Crystal	Symmetry	Case	Method	Remark	Result
Ta2RuNiSi2	R3m	-	HSE06	doubtful	orientationally averaged effective hole mass (harmonic average) 0.692 m₀
Zn5HgSe4Te2	P31m	-	r2SCAN	-	orientationally averaged effective hole mass (harmonic average) 0.261 m₀; mixing energy relative to Hg3Se2Te and Zn3Se2Te in the P31m structure 2.636 meV/atom
Li3VO4	P2/c	-	LAK	-	orientationally averaged effective hole mass (harmonic average) 1.516 m₀
Ag4AlGaB2S8	C2	-	PBEsol	doubtful: it relaxed to a cell whose proportions differ from the given one's by over 8%	orientationally averaged effective hole mass (harmonic average) 0.817 m₀; mixing energy relative to Ag2GaBS4 and Ag2AlBS4 in the I-4 structure -0.071 meV/atom
Ge3AsP2	C2/m	-	r2SCAN+D3(BJ)	-	orientationally averaged effective hole mass (harmonic average) 0.329 m₀
ScSbSe2Te	Cm	-	LDA	-	orientationally averaged effective hole mass (harmonic average) 0.420 m₀
SrHOI	P6_3mc	-	PBEsol	-	orientationally averaged effective hole mass (harmonic average) 0.797 m₀; modulus of rigidity (Hill average) 13.51 GPa; Young's modulus E in the Hill approximation 35.78 GPa; single-crystal elastic constant C11 60.74 GPa; single-crystal elastic constant C12 27.36 GPa
Al4P2AsSb	P3m1	-	PBEsol	-	orientationally averaged effective hole mass (harmonic average) 0.278 m₀; modulus of rigidity (Hill average) 37.10 GPa; Young's modulus E in the Hill approximation 95.00 GPa; single-crystal elastic constant C11 126.7 GPa; single-crystal elastic constant C12 48.91 GPa
Ga2Al2S2Te3Se	P1	-	r2SCAN	-	orientationally averaged effective hole mass (harmonic average) 0.540 m₀; modulus of rigidity (Hill average) 19.32 GPa; Young's modulus E in the Hill approximation 47.20 GPa; mixing energy relative to GaAlSSe2 and GaAlSTe2 in the Cc structure 11.21 meV/atom; Poisson's ratio (Voigt–Reuss–Hill average) 0.222; longitudinal sound velocity vl (polycrystalline) 3.566 km/s
NaLiMnBr4	I-4	-	HSE06	-	orientationally averaged effective hole mass (harmonic average) 1.675 m₀; modulus of rigidity (Hill average) 2.88 GPa; Young's modulus E in the Hill approximation 7.72 GPa; single-crystal elastic constant C11 11.17 GPa; single-crystal elastic constant C12 6.19 GPa; single-crystal elastic constant C13 7.28 GPa
Sr2SiO4	Fddd	-	vdW-DF-cx	doubtful	orientationally averaged effective hole mass (harmonic average) 2.250 m₀
SnZnHg2S4	P-42m	-	r2SCAN+rVV10	doubtful: the gap is so narrow that the bands may be inverted	orientationally averaged effective hole mass (harmonic average) 0.646 m₀
ZrOTe	P4/nmm	2D slab, number of layers: 1	mTASK	-	orientationally averaged effective hole mass (harmonic average) 0.310 m₀
Fr2PtH2	I4/mmm	-	PBEsol	doubtful	orientationally averaged effective hole mass (harmonic average) 0.960 m₀
Cd6Te3S2Se	Cm	-	LDA	-	orientationally averaged effective hole mass (harmonic average) 0.134 m₀
CaHOAt	C2/m	-	r2SCAN	-	orientationally averaged effective hole mass (harmonic average) 0.730 m₀